1. non-crystalline InGaZnO<sub>4</sub> formed by cooling at 270 kelvin per picosecond, O atom (bonded to 2 In and 2 Ga; 2.80 Å from the defect) at interstitial H (charge -1; as a hydroxyl; nearest metals Ga at 2.3 Å, Ga at 2.6 Å, In at 2.9 Å, Ga at 2.9 Å and Zn at 3.0 Å): DFT (r2SCAN) (remark: such values missed their lab check; a learned potential made the glass; metals trap two of the electrons, and in HSE06 such forms are almost never as stable as charge +1; includes a lasting rearrangement of the glass) quadrupole coupling C_Q of ¹⁷O 1.98 MHz, field-gradient asymmetry η 0.53